First-principles data

InP (F-43m), P vacancy at the P core of the 90° Shockley partial, Burgers vector 1/6⟨112⟩, line along ⟨110⟩, glide plane (111), core structure: glide set, with the double-period reconstruction, one defect per 16.7 Å of line by dielectric-dependent r2SCAN hybrid on r2SCAN geometries (remark: the same calculation in r2SCAN missed its lab check in Si; includes the potential of a charged line, which depends on the cell; a neighbour fills the vacancy at the core or in the bulk) -> defect–dislocation interaction energy at E_F = E_g/2 above the VBM, attraction counted as positive, charge -1 at the core and +1 in bulk 1.63 eV
cubic Si (#227), As interstitial at the perfect screw dislocation, Burgers vector 1/2⟨110⟩, line along ⟨110⟩, core structure: glide set, reconstructed with a double period, one defect per 15.4 Å of line by DFT-r2SCAN (remark: this method missed its lab check) -> E_b to the dislocation (E_b > 0 attractive), E_F − E_VBM = 0.21 eV 3.28 eV, E_b to the dislocation (E_b > 0 attractive), E_F − E_VBM = 0.57 eV 3.58 eV
hexagonal SiC (#186), substitutional N on the Si site at a pure-edge threading dislocation (b = a), 4H polytype, b = 1/3⟨11-20⟩, line direction [0001], slip plane (1-100), lowest-energy core found, defect spacing 10.1 Å along the line by HSE06 on r2SCAN geometries (remark: the same calculation in r2SCAN missed its lab check in Si; may not be converged with the cell's size; a better reconstructed core would probably bind less) -> defect–dislocation interaction energy at defect charge q = +1, with attraction counted as positive 5.71 eV
cubic GaAs (#216), Zn interstitial at the Ga core of the perfect 60° dislocation, Burgers vector 1/2⟨110⟩, line along ⟨110⟩, glide plane (111), core structure: glide set, with a 5/7 ring and a single period, one defect per 16.0 Å of line by HSE06 on r2SCAN geometries (remark: the same calculation in r2SCAN missed its lab check in Si; the core shifts or is rebuilt, so it depends on the defects' spacing) -> E_b to the dislocation (E_b > 0 attractive), E_F − E_VBM = 0.17 eV 0.29 eV, E_b to the dislocation (E_b > 0 attractive), E_F − E_VBM = 1.08 eV 2.13 eV